Simulation summary

When CuNa4Cl5 (No. 12) is calculated with HSE06, the calculated minimum direct band gap is 5.08 eV.
We ran HSE06 on V8Sn2GdSbO28 (No. 2) and found that its calculated minimum direct band gap is 3.95 eV.
When HgSc2SnS6 (I41/amd) is calculated with HSE06, the calculated minimum direct band gap is 2.04 eV.
We ran HSE06 on RhV3S4 (C2/m) and found that its calculated minimum direct band gap is 0.28 eV.
When AlZnMg6SbTe7 (No. 28) is calculated with HSE06, the calculated minimum direct band gap is 2.62 eV.
When Hf3Mg2Li2N6 (No. 166) is calculated with HSE06, the calculated minimum direct band gap is 3.23 eV and the calculated E_g (with SOC) is 2.29 eV.
We ran HSE06 on sanbornite (BaSi2O5) and found that its calculated minimum direct band gap is 6.77 eV and its calculated E_g (with SOC) is 6.60 eV.
We ran HSE06 on Ac3Sb2N (No. 62) and found that its calculated minimum direct band gap is 0.55 eV.
When BaSrZrTiN4 (P4mm) is calculated with HSE06, the calculated minimum direct band gap is 2.05 eV and the calculated E_g (with SOC) is 2.01 eV.
We ran HSE06 on chalcopyrite AlCuS2 and found that its calculated minimum direct band gap is 3.15 eV, its theoretical density is 3.44 g cm⁻³ and its decomposition energy (negative if stable) is -89 meV atom⁻¹. Measurements on it find a band gap of 3.6 eV (chalcopyrite) and a density of 3.47 g/cm³ (chalcopyrite).
We ran HSE06 on InK3As2 (No. 72) and found that its calculated minimum direct band gap is 1.30 eV and its calculated E_g (with SOC) is 1.23 eV.
When AlAc3O6 (No. 14) is calculated with HSE06, the calculated minimum direct band gap is 5.43 eV and the calculated E_g (with SOC) is 5.20 eV.
When AlSbTe3 (No. 160) is calculated with HSE06, the calculated minimum direct band gap is 1.43 eV.
When Li2PbTeO6 (Pnn2) is calculated with HSE06, the calculated minimum direct band gap is 3.18 eV and the calculated E_g (with SOC) is 3.17 eV.
When AlBe2CuO4 (No. 164) is calculated with r2SCAN, the calculated minimum direct band gap is 2.72 eV.
We ran HSE06 on NbOF3 (Cmcm) and found that its calculated minimum direct band gap is 4.04 eV and its calculated E_g (with SOC) is 4.04 eV.
When Be4SiN4 (No. 58) is calculated with HSE06, the calculated minimum direct band gap is 5.93 eV, the theoretical density is 2.99 g cm⁻³ and the decomposition energy (negative if stable) is 43 meV atom⁻¹.
We ran r2SCAN+D4 on RhSc3S6 (No. 15) and found that its calculated minimum direct band gap is 1.63 eV.
We ran HSE06 on Ta2MgN4 (No. 227) and found that its calculated minimum direct band gap is 1.27 eV.
We ran HSE06 on MgAg2SiO4 (No. 7) and found that its calculated minimum direct band gap is 2.64 eV.
We ran HSE06 on Zn3B4O9 (No. 35) and found that its calculated minimum direct band gap is 5.83 eV, its theoretical density is 4.95 g cm⁻³ and its decomposition energy (negative if stable) is 114 meV atom⁻¹. In experiments on Zn3B4O9 (triclinic, P-1), the density is 4.22 g/cm³ (single crystal).
When Ru2TaIn (Fm-3m) is calculated with HSE06, the calculated minimum direct band gap is 0.47 eV and the calculated E_g (with SOC) is 0.26 eV.
When NiAs2O6 (P42/mnm) is calculated with HSE06, the calculated minimum direct band gap is 2.40 eV and the theoretical density is 6.05 g cm⁻³.
We ran HSE06 on Ca2Si3O8 (No. 2) and found that its calculated minimum direct band gap is 6.14 eV, its theoretical density is 2.13 g cm⁻³ and its decomposition energy (negative if stable) is 22 meV atom⁻¹.
We ran HSE06 on Al2BeLa2O7 (No. 113) and found that its calculated minimum direct band gap is 6.34 eV.
We ran r2SCAN on Ta3ScN6 (No. 1) and found that its calculated minimum direct band gap is 1.79 eV.
When BaPt3O6 (Cmmm) is calculated with HSE06, the calculated minimum direct band gap is 0.73 eV.
When GaMgLaCaO5 (No. 19) is calculated with HSE06, the calculated minimum direct band gap is 4.64 eV, the theoretical density is 4.97 g cm⁻³ and the decomposition energy (negative if stable) is 88 meV atom⁻¹.
When H2TeO4 (No. 14) is calculated with HSE06, the calculated minimum direct band gap is 3.70 eV.
We ran HSE06 on Zn2BiSb3O12 (No. 35) and found that its calculated minimum direct band gap is 1.99 eV, its calculated E_g (with SOC) is 2.03 eV, its theoretical density is 7.12 g cm⁻³ and its decomposition energy (negative if stable) is 45 meV atom⁻¹.
When SmCu(CN2)2 (R-3m) is calculated with HSE06 (remark: 4f levels left out), the calculated minimum direct band gap is 3.06 eV and the calculated E_g (with SOC) is 2.87 eV.
We ran HSE06 on BiO2 (No. 216) and found that its calculated minimum direct band gap is 0.49 eV. In experiments on BiO2 (monoclinic, C2/c), the optical gap is 2.0 eV (powder, UV-Vis diffuse reflectance).